First-principles data

We ran a mean-field microkinetic model on rev-vdW-DF2 (worse than guessing on published processes) on thermal atomic layer deposition of Mo on Mo(110) from MoO₂Cl₂ and CH₃OH, with MoO₂Cl₂ dosed first (doses: 10 Pa for 2 s then 100 Pa for 10 s, with 5 s purges) (remark: this model missed its lab check; saturation is unsure, as dense layers rebuild the surface; no growth of Mo; that may be false, as this functional puts deposition too far uphill; not yet steady) and found that its net Mo growth per cycle (100 °C) is 0.00 atoms/nm².